Simulation summary

r2SCAN+rVV10 gives a free-standing (100) film of 6 cation layers cut from monoclinic (P21/c) Hf0.5Zr0.5O2 (Hf and Zr in alternate planes, with 1 HCl taken up on each face per 27 Å² cell) (remark: not checked against measurements) a surface stress along the cell's 5.21 Å edge (positive if tensile) of -0.46 N/m, a surface stress perpendicular to the cell's 5.21 Å edge (positive if tensile) of -0.87 N/m and a magnitude of the shear surface stress along the cell's 5.21 Å edge of 0.16 N/m.